Simulation summary

| Formula | Space group | Case | Functional | Remark | Result |
|---|---|---|---|---|---|
| ordered Ga0.25Al0.75N | P-43m | (001) in-plane biaxial strain of +0.8% | PBE+D3 | - | hole conductivity effective mass (directional harmonic mean) 0.628 mₑ |
| InGa3Al2P6 | P3m1 | - | PBEsol | - | hole conductivity effective mass (directional harmonic mean) 0.338 mₑ; Voigt–Reuss–Hill shear modulus 44.91 GPa; aggregate Young's modulus Y (VRH) 113.8 GPa; C11 145.8 GPa; C12 54.00 GPa |
| HfZrTi2O8 | C2/m | - | vdW-DF2 | doubtful | hole conductivity effective mass (directional harmonic mean) 0.938 mₑ |
| zinc blende aluminum arsenide | F-43m | uniaxial strain ∥ [111]: +0.75% | RPBE | - | hole conductivity effective mass (directional harmonic mean) 0.240 mₑ |